First-principles data

Formula & Space group & Case & Theory & Remark & Result \\
\hline
AlRuBa2O6 & Fm-3m, #225 & applied [110]–[001] shear of +1.5% & hybrid DFT (HSE06) & not the ground state & net moment 0.30 μB per atom \\
Ba6MgZnO8 & R32 & - & r²SCAN+D4 & - & volume 18.6 Å³ per atom \\
SnGaAlMgAs4 & I-4, #82 & P = 2 GPa & PBEsol+D3(BJ) & - & calculated band gap 1.03 eV \\
TlIrNbLi & F-43m, #216 & - & revPBE0 & - & calculated band gap 1.98 eV \\
K2Na2TiTe4 & C222 & +2% biaxial strain in the (100) plane & hybrid DFT (HSE06) & - & longest distance from Na to its first shell of neighbours 3.082 Å; strain normal to the (100) plane -0.824 % \\
ordered InP0.8As0.2 & R3m, #160 & - & DFT (PBEsol) & - & shear modulus (Hill average) 31.04 GPa; Young's modulus (Hill average) 80.22 GPa; elastic constant C11 112.5 GPa; elastic constant C12 43.55 GPa; elastic constant C13 36.66 GPa \\
CdB2PbO6 & R-3, #148 & - & SevenNet-0 (machine-learned potential) & without LO-TO splitting & top optical phonon 1100 cm⁻¹ \\
Ru3W2Ta4 & P-3m1, #164 & - & DFT (PBEsol) & - & volume 15.8 Å³ per atom \\